First-principles data

Within optPBE-vdW, ordered Cd$_{0.25}$Hg$_{0.75}$Te (I-42m, tetragonal) is found to have a minimum optical phonon frequency ω$_{min}$ at the Γ point (imaginary modes negative) of 12.77 cm-1.